r²SCAN+rVV10 predicts that Tl3ErSc2Se6 in C2/m has a hole effective mass perpendicular to the ab plane of 0.14 m₀, an effective hole mass parallel to a of 0.50 m₀ and a m_h* along b of 0.50 m₀.

DFT-r2SCAN predicts that NbAl₃Sr₃Si₂O₁₄ in No. 150 has a basal-plane hole effective mass of 34 m₀ and an effective hole mass along the crystallographic c axis of 1.5 m₀.

r²SCAN+rVV10 predicts that AgRb₄Br₃ in No. 65 has an effective hole mass along the crystallographic c axis of 0.76 m₀ and a m_h* along b of 23 m₀.

DFT-r2SCAN predicts that RbPdS₂O₈ in No. 2 has an effective mass of holes at 4° to the a-axis of 2.2 m₀ and an effective mass of holes at 21° to the b-axis of 37 m₀.

DFT-r2SCAN predicts that PuClF₂ in No. 63 has a m_h* along b of 19 m₀ and an effective hole mass along the crystallographic c axis of 25 m₀.

r²SCAN+rVV10 gives C₁₀H₉N₃O₄ in No. 2 an effective mass of holes at 8° to the a-axis of 9.9 m₀, a valence-band hole effective mass at an angle of 9° to the reciprocal axis c* of 20 m₀ and an effective mass of holes at 13° to the b-axis of 50 m₀.

r²SCAN+rVV10 gives Ce₂TlCs₃S₆ in No. 12 a m_h* along b of 1.2 m₀, a valence-band hole effective mass at an angle of 8° to the reciprocal axis c* of 1.3 m₀ and an effective mass of holes at 8° to the a-axis of 8.5 m₀.

r²SCAN+U gives MnH₂F₄ in No. 70 a m_h* along b of 1.7 m₀, an effective hole mass along the crystallographic c axis of 8.4 m₀ and an effective hole mass parallel to a of 9.4 m₀.

r²SCAN+U gives NaTlUBr6 in P-31c a basal-plane hole effective mass of 1.6 m₀ and an effective hole mass along the crystallographic c axis of 5.6 m₀.

r²SCAN+rVV10 predicts that CdNaRbTe₂ in No. 119 has a basal-plane hole effective mass of 3.6 m₀ and an effective hole mass along the crystallographic c axis of 0.24 m₀.

DFT-r2SCAN gives YMgGaS4 in Imma an effective hole mass parallel to a of 0.85 m₀, an effective hole mass along the crystallographic c axis of 1.1 m₀ and a m_h* along b of 1.4 m₀.

r²SCAN+rVV10 gives ZrPbCl₆ in No. 12 a m*_h (∥ [101]) of 0.41 m₀, a m*_h (∥ [101̄]) of 0.66 m₀ and a m_h* along b of 22 m₀.

r²SCAN+rVV10 predicts that C₁₂H₉NO₃ in No. 2 has an effective mass of holes at 4° to the a-axis of 0.88 m₀ and a hole effective mass along a direction 8° from [11̄1̄] of 6.6 m₀.

r²SCAN+rVV10 gives NiGeS₃ in No. 38 an effective hole mass parallel to a of 1.8 m₀, a m_h* along b of 1.8 m₀ and an effective hole mass along the crystallographic c axis of 3.0 m₀.

r²SCAN+rVV10 gives Np₂UK₂S₆ in No. 12 an effective hole mass parallel to a of 5.1 m₀ and a m_h* along b of 5.5 m₀.

DFT-r2SCAN predicts that CsBrF₄ in No. 15 has an effective hole mass along the crystallographic c axis of 4.5 m₀ and a m_h* along b of 14 m₀.

DFT-r2SCAN gives TbRbP₄O₁₂ in No. 14 an effective mass of holes at 7° to the a-axis of 21 m₀ and a m_h* along b of 34 m₀.

r²SCAN+rVV10 gives ULaRb₂Se₄ in No. 10 an effective hole mass parallel to a of 1.3 m₀ and a m_h* along b of 5.1 m₀.

r²SCAN+rVV10 gives C₃H₃Cu₃I₃N₃ in No. 62 an effective hole mass parallel to a of 1.7 m₀, a m_h* along b of 5.8 m₀ and an effective hole mass along the crystallographic c axis of 6.9 m₀.

r²SCAN+rVV10 predicts that RbKFe2Se4 in C2 has a hole effective mass m_h* at 13° from [001] of 0.64 m₀, a m_h* along b of 1.1 m₀ and a m* of holes at 13° from the normal to (100) of 4.8 m₀.

DFT-r2SCAN predicts that YRbCs₂F₆ in No. 2 has a valence-band hole effective mass at an angle of 17° to the reciprocal axis c* of 10 m₀, an effective mass of holes at 17° to the a-axis of 12 m₀ and an effective mass of holes at 27° to the b-axis of 28 m₀.

r²SCAN+U gives BaGaWO5 in C2/c an effective hole mass along the crystallographic c axis of 1.1 m₀, a m_h* along b of 22 m₀ and a hole effective mass along a* of 24 m₀.

r²SCAN+rVV10 gives BiYbCl₆ in No. 5 an effective mass of holes at 10° to the a-axis of 3.5 m₀, a valence-band hole effective mass at an angle of 10° to the reciprocal axis c* of 4.3 m₀ and a m_h* along b of 6.2 m₀.

r²SCAN+rVV10 predicts that Cs₂SbBr₅ in No. 107 has a basal-plane hole effective mass of 1.2 m₀.

r²SCAN+rVV10 predicts that Ag2PtI6 in P-31m has a basal-plane hole effective mass of 2.2 m₀ and an effective hole mass along the crystallographic c axis of 1.8 m₀.

r²SCAN+rVV10 predicts that PtTl₂Br₄Cl₂ in No. 12 has a m* of holes at 3° from the normal to (100) of 1.2 m₀, a m_h* along b of 1.7 m₀ and a hole effective mass m_h* at 3° from [001] of 2.6 m₀.

r²SCAN+rVV10 predicts that CsKSnS3 in C2/m has a m_h* along b of 1.0 m₀, a valence-band hole effective mass at an angle of 9° to the reciprocal axis c* of 4.8 m₀ and an effective mass of holes at 9° to the a-axis of 31 m₀.

DFT-r2SCAN gives K₂PtP₂O₈ in No. 147 a basal-plane hole effective mass of 8.1 m₀ and an effective hole mass along the crystallographic c axis of 36 m₀.

DFT-r2SCAN gives Li2CuSbS4 in I-42m a basal-plane hole effective mass of 1.2 m₀ and an effective hole mass along the crystallographic c axis of 2.5 m₀.

r²SCAN+rVV10 gives C12H20N6O2 in P-1 an effective mass of holes at 2° to the a-axis of 4.9 m₀ and a hole effective mass along a direction 16° from [011̄] of 26 m₀.

r²SCAN+rVV10 predicts that Sc₂SmTl₃Te₆ in No. 12 has a valence-band hole effective mass at an angle of 4° to the reciprocal axis c* of 0.14 m₀, a m_h* along b of 0.27 m₀ and an effective mass of holes at 4° to the a-axis of 0.28 m₀.

r²SCAN+U gives Sn₂CrSrF₈ in No. 47 an effective hole mass parallel to a of 33 m₀.